r²SCAN ΔSCF run on non-crystalline InGaZnO4, Ga atom (neighbours O at 1.80, 1.86, 1.86 and 1.92 Å; nearest metal Ga at 2.72 Å; 2.75 Å from the defect) at an O vacancy (charge +2; the missing O was bonded to 2 Ga and 1 Zn; nearest metals Ga at 1.6 Å, Zn at 1.9 Å, Zn at 2.5 Å, Ga at 2.8 Å and Zn at 3.1 Å) (remark: not checked against measurements; a learned potential made the glass; includes a lasting rearrangement of the glass; without the cell's charged background, about 0.2 eV higher per unit of positive charge) finished: E_B(Ga 2p) − ⟨E_B(Ga 2p, defect-free film)⟩ = 0.24 eV
rev-vdW-DF2//r²SCAN+rVV10 run on initially clean Ni(111) after adsorption of 9.6 Cl atoms per nm², reaction HCl(g) → Cl(surface) + 1/2 H2(g), cell area 0.62 nm² (remark: r2SCAN+rVV10 missed its lab check) finished: mean reaction energy between zero coverage and this coverage = -0.78 eV
PBE0-D3(BJ)//ωB97X-D3(BJ) run on gaseous PdS, name: palladium monosulfide (remark: not checked against measurements) finished: vertical IP = 8.51 eV, IP_ad = 8.50 eV, E(neutral) − E(anion) with both at the neutral equilibrium geometry = 1.83 eV, adiabatic electron affinity (AEA) = 1.85 eV, vertical detachment energy of the anion = 1.87 eV
rev-vdW-DF2 run on bond scission in SiClI* yielding SiI* + Cl* on Si-terminated TiSi(210) (axes chosen so that b < c < a) finished: d_TS(Cl-Si), breaking bond = 3.02 Å, ν_imag of the transition state (magnitude, slab frozen) = 80 1/cm, q_ads(TS), net Bader charge = -0.78 e, zero-point energy correction to the forward activation energy = -0.01 eV
PBEsol run on wurtzite ZnO with Ca on 4.17% of the cation sites, stress-free, one quasi-random Zn46Ca2O48 cell (remark: not checked against measurements) finished: longitudinal wave velocity along the c axis at constant electric displacement = 6.26 km/s
ωB97M-V//r²SCAN+rVV10 run on amorphous SiO2 with 4.1 OH per nm², reaction O-H* + ZrCp(NMe2)3 → O-Zr(C5H5)(NMe2)2* + HNMe2 (with further changes of bonds; ZrCp(NMe2)3 = (cyclopentadienyl)tris(dimethylamido)zirconium), 1.45 nm² cell (remark: not checked against measurements; one patch of a glass that a learned potential made; the gaseous product is hardly bound there; the slab has a lower form) finished: reaction energy from the separated reactants to the adsorbed products = -2.17 eV
LC-ωPBE-D3(BJ)/SMD//B3LYP-D4 run on reaction of NH2OH, via its O atom, with the Ta2O5 cluster model TaO(OH)2-OTaO(OH)2 that breaks the Ta–O bond in aqueous solution, 3 extra explicit H2O, [etchant] = 1 M, incoming ligand coordinates to the metal first (remark: this method missed its lab check; includes the metal's uptake of water; the metal may hold too few waters; forms with a further bridge, which can be much lower, were left out) finished: Gibbs free energy of the reactant complex relative to the separated reactants at 25 °C = -59.7 kJ mol⁻¹, ΔG‡(TS1) vs. separated reactants (Ta–O formation + H transfer, 25 °C) = -45.3 kJ mol⁻¹, ΔG of the first intermediate (bond unbroken, new non-aqua ligand on the metal) vs. separated reactants at 25 °C = -85.6 kJ mol⁻¹, Gibbs energy ΔG of transition state 2 (transfer of hydrogen) relative to the infinitely separated reactants at 25 °C = -64.6 kJ mol⁻¹, ΔG(separated reactants → Int2) at 25 °C, with the bond still intact and a new ligand other than water on the metal = -64.8 kJ mol⁻¹, ΔG‡ for Ta-O bond cleavage via TS3 measured from the separated reactants at 25 °C = -31.5 kJ mol⁻¹
ωB97M-V/SMD//B3LYP-D4 run on intermediate in the aqueous cleavage of the Si-O bond of SiH-O at a corner of the cage Si4O6, whose other corners bear H (a cluster model of hydrogen silsesquioxane) by H3PO4, 3 further explicit waters, etchant at 1 mol/L, associative path; at this point: adduct finished: Si-O WBO (bond to leaving group) = 0.62, q_IAO(central Si) = 1.60 e, net atomic charge of the leaving O from IAO population analysis = -1.00 e